DFT results

formula & symmetry & system & theory & remark & ΔE vs. the undeformed cell [meV atom⁻¹] & mean biaxial stress (tension positive) [GPa] \\
\hline
NiCo2Ru2 & P2/m & biaxially strained by -2% in the (001) plane & HSE06 & doubtful & 15.47 & -8.375 \\